Formula, Space group, System, observed, Functional, Remark, Surface energy [J/m2]
(010) cubic palladium diselenide surface, #205, 9.4 Å slab, -, PBEsol, -, 0.35
(110) monoclinic AgAl3 surface, #13, 14.3 Å slab, -, r2SCAN, -, 0.98
(100) tetragonal ZrRuNiSi2 surface, #119, 3.8 Å slab, -, PBE, -, 2.02
NaSi2, P4132, "(001) surface, 4.8 Å film", -, rSCAN, doubtful: it includes the strain energy of another functional's geometry, 0.68
(001) θ-aluminum(III) oxide surface, #12, 5.4 Å slab, Al2O3 (phase not stated): mean surface energy 0.905 J/m² (face), LDA, -, 1.34
CoFe, Cmmm, "(100) surface, 4.2 Å film", -, MEAM (force field), -, 2.48
(110) tetragonal Fe2CoAl surface, #123, 5.7 Å slab, -, EAM (force field), -, 1.56
(010) β-platinous iodide surface, -, 17.0 Å slab, -, PBE, doubtful: it includes the strain energy of another functional's geometry, 0.38
(11-20) rhombohedral BaHfSbBi surface, #160, 8.8 Å slab, -, PET-OMat-S (machine-learned potential), -, 0.50
(11-20) trigonal lanthanum yttriate surface, #156, 7.6 Å slab, -, PBE, -, 0.99
(110) cubic zinc telluride surface, #216, 17.3 Å slab, "surface energy 0.56 J/m² ((110) face, fracture energy, fracture experiments)", PBEsol, -, 0.34
(100) monoclinic Ti2SiGe3 surface, #5, 4.3 Å slab, -, MACE-MPA-0 (machine-learned potential), -, 1.18
(100) tetragonal RuCoAl surface, #107, 7.1 Å slab, -, PBE, doubtful: it includes the strain energy of another functional's geometry, 2.55
(11-20) rhombohedral Ga5As4Sb surface, #160, 6.1 Å slab, -, WC, doubtful: it includes the strain energy of another functional's geometry, 0.66
(001) orthorhombic CuAl4 surface, #71, 7.0 Å slab, -, RPBE+D3, doubtful: it includes the strain energy of another functional's geometry, 1.18
CdZnO2, Pmc21, "(010) surface, 6.1 Å film", -, PBE, -, 0.68
(110) chalcopyrite AISe surface, #122, 13.1 Å slab, -, PBE, -, 0.27
(100) tetragonal Ga3As2Sb surface, #119, 6.2 Å slab, -, PBE+D3(BJ), doubtful: it includes the strain energy of another functional's geometry, 0.77
(100) orthorhombic TaMo surface, #65, 11.3 Å slab, -, PBE, -, 3.23
(0001) ω-zirconium surface, #191, 8.3 Å slab, "Zr (α (hcp), P63/mmc): mean surface energy 1.9 J/m²", rVV10, doubtful: it includes the strain energy of another functional's geometry, 2.22
(110) tetragonal RuNiCu surface, #107, 9.1 Å slab, -, PBE, -, 2.19
Al2Cu, Pmmm, "(110) surface, 6.5 Å film", -, MS2, doubtful: it includes the strain energy of another functional's geometry, 1.07
SnP, I4mm, "(100) surface, 11.5 Å film", -, PW91, doubtful: it includes the strain energy of another functional's geometry, 0.50
(001) monoclinic NiCoB2 surface, #11, 16.0 Å slab, -, LDA, doubtful: it includes the strain energy of another functional's geometry, 2.75
wurtzite LiBr, P63mc, "(10-10) surface, 14.3 Å film", -, PBEsol, -, 0.19
(010) orthorhombic W2MoGe2Si4 surface, #44, 14.7 Å slab, -, PBE, -, 2.17
D019 Ti3Sn, P63/mmc, "(0001) surface, 4.8 Å film", -, PBE, -, 1.49
bromellite (beryllium monoxide), -, "(10-10) face, 18.7 Å slab", -, Tersoff (force field), -, 0.75
(010) monoclinic MgZnO2 surface, #12, 6.0 Å slab, -, PET-OMAD-S (machine-learned potential), -, 1.83
(010) orthorhombic HfTiSi2 surface, #26, 10.2 Å slab, -, SevenNet-0 (machine-learned potential), -, 2.12
(110) cubic gallium mononitride surface, -, 9.6 Å slab, -, PBE, doubtful: it includes the strain energy of another functional's geometry, 1.75
(001) rocksalt calcium monoselenide surface, -, 17.9 Å slab, -, SevenNet-l3i5 (machine-learned potential), -, 0.35